Compound; Space group; Case; Method; Remark; Isotropic ²⁹Si hyperfine coupling a [MHz]; Axial ²⁹Si hyperfine coupling b (A∥ = a + 2b) [MHz]
4H-silicon carbide; P6₃mc, hexagonal; Si-site vanadium next to C-site Cl, 4H polytype, charge +1, spin 3/2, on the quasi-cubic site of C and the quasi-cubic site of Si, about Cs symmetry, nucleus: Si with 4 C at 1.85 to 1.93 Å, 2.69 Å from the atom with the most spin; HSE06; the isotropic part lacks core polarization; -11.1; -0.49
diamond cubic silicon; -; Te_Si–Se_Si, charge +1, spin 1/2, about C3v symmetry, nucleus: Si with 4 Si at 2.34 to 2.36 Å, 5.79 Å from the atom with the most spin, mean of 3 alike; r²SCAN on HSE06 geometries; "probably depends on the cell's size; sensitive to the k-mesh; the isotropic part lacks core polarization"; -15.0; -0.47